DFT results

At the DFT-HSE06 level, high-pressure clinoenstatite (magnesium metasilicate) (remark: doubtful: it includes the strain energy of another functional's geometry) shows a formation energy of -2.96 eV/atom. Experimentally, MgSiO3 (enstatite, Pbca) has a formation enthalpy of -1547.8 kJ/mol (298 K).
According to RPA@r2SCAN, LaSiBi2 (#123) has a formation energy of -0.28 eV/atom.
According to TPSS, SrAgTeBr (P4/nmm) has a formation energy of -1.25 eV/atom.
At the r2SCAN+rVV10 level, GeSnSeTe (#186) shows a formation energy of -0.07 eV/atom.
According to rSCAN, BaLuCuNiO5 (P4mm) (remark: doubtful: it includes the strain energy of another functional's geometry) has a formation energy of -2.21 eV/atom.
At the DFT-r2SCAN level, ScLu5N6 (#12) shows a formation energy of -2.09 eV/atom.
According to DFT-HSE06, Cd4SnSTe2Se2 (#12) (remark: doubtful: it includes the strain energy of another functional's geometry) has a formation energy of -0.46 eV/atom.
At the optB88-vdW level, BaBi2In2O7 (#155) (remark: doubtful: it includes the strain energy of another functional's geometry) shows a formation energy of -1.58 eV/atom.
According to DFT-PBEsol, Mg2Sc2Mn (I4/mmm) has a formation energy of -0.03 eV/atom.
According to r2SCAN+D3(BJ)-ATM, NbMo3S8 (Imm2) (remark: doubtful: it includes the strain energy of another functional's geometry) has a formation energy of -1.11 eV/atom.
According to DFT (LDA), WNb2S4Se2 (#156) (remark: doubtful: it includes the strain energy of another functional's geometry) has a formation energy of -1.06 eV/atom.
At the PET-OMat-S (machine-learned potential) level, Hg2MgTe3 (P-3m1) shows a formation energy of -0.24 eV/atom.
At the DFT-PBEsol level, NbW2B6 (#166) shows a formation energy of -0.38 eV/atom.
At the PET-MAD-S 1.6 (machine-learned potential) level, Sn3Ge3C2 (#160) shows a formation energy of 0.48 eV/atom.
At the DFT (LDA) level, Ru7IrNi2 (#156) (remark: doubtful: it includes the strain energy of another functional's geometry) shows a formation energy of 0.07 eV/atom.
According to PET-OMat-S (machine-learned potential), AuLi2 (#71) has a formation energy of -0.48 eV/atom.
At the SOGGA11 level, Co4Pt5 (#139) (remark: doubtful: it includes the strain energy of another functional's geometry) shows a formation energy of -0.13 eV/atom.
According to DFT-r2SCAN, NiAgCu6 (#25) has a formation energy of 0.09 eV/atom.
At the SevenNet-0 (machine-learned potential) level, Sr2GeO4 (P21/c) shows a formation energy of -2.56 eV/atom.
At the DFT (LDA) level, C18H16Se2 (#14) (remark: doubtful: it includes the strain energy of another functional's geometry) shows a formation energy of -0.04 eV/atom.
At the DFT-HSE06 level, BaCaNH (P63mc) shows a formation energy of -0.49 eV/atom.
At the DFT-PBEsol level, Na2FeRuS6 (#148) shows a formation energy of -0.31 eV/atom.
At the r2SCAN-L level, MnFe2Al (#216) (remark: not the ground state) shows a formation energy of -0.20 eV/atom.
At the DFT-PBEsol level, BaCaMg4As4 (Cmmm) shows a formation energy of -0.83 eV/atom.
According to TM, Ba2OsCoO6 (#225) (remark: not the ground state) has a formation energy of -1.93 eV/atom.
At the vdW-DF2 level, Pt5PdGe3 (Amm2) (remark: doubtful: it includes the strain energy of another functional's geometry) shows a formation energy of -0.07 eV/atom.
According to DFT-PBEsol, In7NAs3P3 (R3m) has a formation energy of -0.08 eV/atom.
According to optB88-vdW, CoNi3Al2 (#99) (remark: doubtful: it includes the strain energy of another functional's geometry) has a formation energy of -0.35 eV/atom.
According to DFT-PBEsol, TbYIn2Al4 (#123) has a formation energy of -0.43 eV/atom.
According to DFT-PBEsol, Rb2CdSnTe4 (#121) has a formation energy of -0.61 eV/atom.
According to DFT-r2SCAN, Mg2Cd2ZnS5 (#8) (remark: doubtful: it includes the strain energy of another functional's geometry) has a formation energy of -1.17 eV/atom.
At the DFT-PBEsol level, Ta4TiVFe2 (#123) shows a formation energy of -0.12 eV/atom.